Q: What does optB88-vdW give for monoclinic In7GaTe4Se4 in No. 6?
A: The computed ε(lowest unoccupied) − ε(highest occupied) is 0.102 eV.

Task: estimate the DD-RSH-CAM result for a neutral vacancy on the Tl sublattice (V_Tl) (site 2 of 2) in rhombohedral Tl2O in No. 166 (24-atom simulation cell).
Answer: computed ε(lowest unoccupied) − ε(highest occupied) 0.189 eV, total spin moment ms of the cell 1 μ_B and maximum atom-resolved spin moment 0.204 μ_B

Task: estimate the WC result for a Li atom occupying a Cd lattice site (Li_Cd) in monoclinic CdHg2STe2 in No. 8 (1 out of 6).
Answer: computed ε(lowest unoccupied) − ε(highest occupied) 0.000 eV

Task: estimate the PBEsol result for Br substituting for S (site 1 of 3) in Cu2ZnSiS4 in Pmn21 (1 in 16).
Answer: computed ε(lowest unoccupied) − ε(highest occupied) 0.180 eV